pair of neutral Si and Br atoms in vacuum, zero of energy at infinitely separated atoms, lowest electronic state obtained by scalar-relativistic LDA (remark: not checked against measurements) → interatomic potential energy U(r) at r = 1.8 Å -2.422 eV, interatomic potential energy U(r) at r = 2 Å -4.226 eV
bare Al(111) slab, Cl atom (in ClMoO2; bonded to Mo) of the adsorbed product of the step MoO2Cl2 → MoO2Cl* + Cl*, adsorbed at a surface density of 0.91 × 10¹⁴ per cm² by RPBE ΔSCF on r²SCAN+rVV10 geometries (remark: not checked against measurements; not fully relaxed in its magnetic state; the product may have lower forms) → chemical shift of the chlorine 2p3/2 binding energy relative to chlorine bonded to molybdenum in MoO2Cl2 vapour, corrected by adding the work function of the adsorbate-free surface -4.34 eV
Pd2Si [P-62m], diffusion of interstitial F, top of the minimum-energy path for diffusion along [001], 1 Si in the first coordination shell of F by r2SCAN meta-GGA → energy ħω of the lower of the two F modes transverse to the diffusion path (frozen lattice) 44 meV, upper local-mode energy ħω_⊥ of fluorine transverse to the path (frozen host) 67 meV
the aqueous cleavage of the Si-H bond of Si(OSiH3)3-H (a cluster model of silicon's native oxide) by HF with H3O⁺, 3 further explicit waters, etchant at 1 mol/L, its parts already together, associative path by LC-ωPBE-D3(BJ)/SMD//B3LYP-D4 (remark: this method missed its lab check; the change with temperature is unreliable) → log10 of the per-bond transition state theory rate in s⁻¹ at 80 °C with 1 M preformed etchant complex -4.0
LaRuGe [P4/nmm], geometry optimized at the r²SCAN level by HSE06 + Boltzmann transport with a constant mean free path (remark: not checked against measurements) → three-axis-averaged transverse orbital Δρ/ρ(0) at Bℓ = 100 T nm (ℓ the mean free path) 1.0 %, three-axis-averaged transverse orbital Δρ/ρ(0) at Bℓ = 1000 T nm (ℓ the mean free path) 27 %, ordinary (orbital) longitudinal magnetoresistance averaged over three axes at a field–mean-free-path product of 100 T nm 0.82 %, ordinary (orbital) longitudinal magnetoresistance averaged over three axes at a field–mean-free-path product of 1000 T nm 15 %
surface reaction Al(CH3CH(CH2)CH3)Cl2(ads) → Al(CH3CH(CH2)CH3)Cl(ads) + Cl(ads) on aluminum-terminated Al3Ti(110) by optB88-vdW//rev-vdW-DF2 (remark: this method puts whole depositions too far uphill) → energy of reaction with all species adsorbed separately 0.24 eV
gaseous Co(CO)4, name: tetracarbonylcobalt by binary-encounter-Bethe (BEB) theory on Hartree-Fock orbitals with an ωB97M-V threshold (remark: not checked against measurements; Hartree-Fock's electronic state may differ from DFT's) → total ionization cross section at an incident electron energy of 8 eV 0.0147 Å², total ionization cross section at an incident electron energy of 10 eV 0.330 Å², total ionization cross section at an incident electron energy of 12 eV 0.630 Å², total ionization cross section at an incident electron energy of 15 eV 1.06 Å², total ionization cross section at an incident electron energy of 20 eV 2.39 Å², total ionization cross section at an incident electron energy of 30 eV 6.13 Å²
P21/c monoclinic phase of ZrO2 with Sn dopants occupying 18.8% of cation sites, zero stress, one Zr26Sn6O64 special quasirandom structure (SQS) by r²SCAN+rVV10 → one third of the trace of the static dielectric tensor at fixed strain 19.7, smallest principal component of the clamped static dielectric tensor 15.7, intermediate principal value of the clamped static dielectric tensor 20.0, largest principal static dielectric constant at fixed strain 23.5
the aqueous cleavage of the Si-N bond of Si(NH2)3-N(CH3)2 (a cluster model of SiCN) by F⁻, 3 further explicit waters, etchant at 1 mol/L, associative path by PBE0-D3(BJ)/SMD//B3LYP-D4 (remark: this method missed its lab check) → ΔG of the reactant complex vs. separated reactants (25 °C) 25.5 kJ/mol, relative Gibbs energy of TS1 (Si-F formation, 25 °C, separated reactants taken as zero) 74.3 kJ/mol, Gibbs energy change from the separated reactants to the first intermediate (adduct) at 25 °C 55.3 kJ/mol, relative Gibbs energy of the adduct INT2 (25 °C, separated reactants as zero) 36.5 kJ/mol, free energy at 25 °C of the third activated complex (cleavage of the Si-N bond) with the separated reactants taken as zero 54.0 kJ/mol, Gibbs free energy of the product complex relative to the separated reactants at 25 °C -4.3 kJ/mol
adsorbate-free Cu(111) surface, ordered monolayer of the phosphonic acid C18H39O3P (R-PO(OH)2 → RPO3H* + ½ H2, R = octadecyl) by r²SCAN+rVV10 on rev-vdW-DF2 geometries (remark: this kind of calculation missed its lab check) → SAM packing density with the lowest energy per adsorbate (3.64 vs 4.55 vs 5.21) 5.21 molecules/nm²
buckled-dimer p(2×2) phase of the clean (100) face of germanium, SiH3Cl adsorbed, 1.28 nm² supercell by transition-state theory on HSE06-D3(BJ)//r²SCAN+rVV10 (remark: not checked against measurements) → Arrhenius E_des for intact molecular desorption at 250 °C 0.46 eV, 150 °C rate constant for desorption as the intact molecule, as log10(k/s⁻¹) 9.6, 250 °C rate constant for desorption as the intact molecule, as log10(k/s⁻¹) 10.6, 350 °C rate constant for desorption as the intact molecule, as log10(k/s⁻¹) 11.3, 450 °C rate constant for desorption as the intact molecule, as log10(k/s⁻¹) 11.8
the reaction Ti(NH2)I3* → Ti(HI)(NH)I2* on N/Ti-terminated TiN(100) by harmonic transition-state theory on RPBE//rev-vdW-DF2 → log10 of the forward rate constant in s⁻¹ at 200 °C -10.2, log10 of the forward rate constant in s⁻¹ at 300 °C -5.9, log10 of the forward rate constant in s⁻¹ at 400 °C -2.9, log₁₀ of the backward rate constant kb (s⁻¹) at 300 °C 10.6
Ru(0001) (clean surface), reaction [C4H7O]* + Ru(dmbd)(CO)3 → [C4H7O]Ru(dmbd)(CO)2* + CO (Ru(dmbd)(CO)3 = tricarbonyl(2,3-dimethylbutadiene)ruthenium) at a full inhibitor layer of butanal (bound by butanal → C4H7O* + ½ H2; 3.8 per nm²), 1.57 nm² supercell by r²SCAN+rVV10 (remark: not checked against measurements; a spectator ligand has slipped on or left its metal) → ΔE_rxn (separated reactants → separated products) 2.25 eV
one Au atom on free-standing pristine monolayer GaSe, at the transition state for passing through by r²SCAN+rVV10 → perpendicular distance from the mid-plane of the sheet 3.38 Å, net Bader charge of Au -0.17 e, Hirshfeld magnetic moment of Au 0.29 μB, net spin moment 1 μB, shortest gold–selenium distance 2.45 Å, shortest gold–gallium distance 2.48 Å
clean Si(001)-2×1, band of the bend of SiH bonded to two Cl and Ge (the higher in wavenumber of 2 such; one mode per cell) at the reacting site after the step SiH2Cl2(g) → SiHCl2* + H* (at the two atoms of one dimer (bare Ge and bare Ge)), 2.4 nm² cell by r²SCAN+rVV10 (remark: not checked against measurements; this method's intensities are noisy on Si and Ge, and weak ones by twofold or more; the product may have lower forms) → IR intensity per cell with the field normal to the surface 0.1 km/mol
cyclo[CH2CH2CH2CHCH2CH2CHCH] adsorbed on Si-terminated PtSi(011) (axes b < a < c) by RPBE//rev-vdW-DF2 (remark: the same calculation in rev-vdW-DF2 missed its lab check) → ΔEf [CH4(g)/H2(g) reference] 8.10 eV
unsupported 5-cation-layer Hf0.5Zr0.5O2 (111) slab cleaved from the monoclinic P21/c phase, alternating Hf and Zr planes, 1 HCl adsorbed per 49 Å² cell on each surface by r²SCAN on r²SCAN+rVV10 geometries (remark: not checked against measurements; sensitive to the arrangement of H) → magnitude of the vacuum-level offset between the two faces 0.03 eV
a-InGaO (In:Ga = 1:2), Ga atom (bonded to 4 O; to 5 O without the defect; 2.11 Å from the defect) at an O vacancy (charge +2; the missing O was bonded to 4 Ga; nearest metals Ga at 2.1 Å, Ga at 2.1 Å, Ga at 2.1 Å, Ga at 2.2 Å and Ga at 3.3 Å) by r2SCAN meta-GGA (remark: such values missed their lab check; a learned potential made the glass) → ⁷¹Ga C_Q 18.1 MHz, quadrupolar asymmetry 0.73
oxygen vacancy in amorphous In–Ga–Zn–O (In:Ga:Zn = 2:1:1), 171-atom cell, configuration 6, Fermi energy at the conduction band edge, ½O2 reference by HISS (remark: a learned potential made the glass; not checked against measurements) → E_f + Em (lowest formation energy, long-range migration barrier), q = +2 4.09 eV
dhcp La [P63/mmc], r2SCAN structure by HSE06 hybrid DFT (remark: the structure isn't fully relaxed; the lattice has imaginary phonons at 295 K in one or more functionals) → vF (Fermi-surface average) 4.72 ×10⁵ m/s
the gas-phase ion-pair formation e⁻ + TaCl(OEt) → TaCl⁻ + OEt⁺ (rearranged) + e⁻ by CCSD(T)//ωB97X-D3(BJ) (remark: not checked against measurements; a ground state's spin is unsure) → thermochemical threshold at 0 K 10.64 eV
NH2/NH-terminated amorphous Si3N4 (4.3 NH2/nm², 4.3 NH/nm²), full inhibitor layer of benzenethiol (bound by PhSH + NH2* → C6H5S* + NH3), 1.16 nm² supercell, coverage of 3.4 molecules/nm² by optB88-vdW//r²SCAN+rVV10 (remark: r2SCAN+rVV10 missed its lab check on layers' densities and losses; one patch of a glass that a learned potential made; the slab has a lower form; this layer may not form) → mean ΔE_rxn per molecule -0.38 eV, ΔE_rxn for re-adsorbing the most weakly bound molecule -0.17 eV
Ge4Se3S [P-1], Cl substitutional on S (ClS), chemically ordered alloy by DD-RSH-CAM → nearest-neighbour Cl–Ge distance, charge state +1 2.51 Å, Cl displacement from the ideal lattice site, charge state +1 0.16 Å
amorphous In-Ga-Zn oxide (In:Ga:Zn = 3:1:2), In atom (bonded to 5 O; 2.97 Å from the defect) at interstitial H (charge -1; as H on metal; nearest metals Zn at 1.7 Å, Zn at 1.7 Å, In at 3.0 Å, In at 3.2 Å and Ga at 3.3 Å) by r2SCAN meta-GGA (remark: not checked against measurements; a learned potential made the glass; the structure isn't a minimum in HSE06; usually not the lowest form at this charge; includes a lasting rearrangement of the glass; without the cell's charged background, about 0.2 eV higher per unit of positive charge; with the core hole its sign may differ) → initial-state In 1s binding energy relative to the average for indium in the defect-free film 0.14 eV, In 1s binding energy shift in the initial-state approximation, relative to the same atom without the defect 0.00 eV